First-principles data

* Fe₂Ge (P6̄2m): PBEsol transverse speed of sound in a polycrystal 2.537 km/s, elastic Debye temperature 371.8 K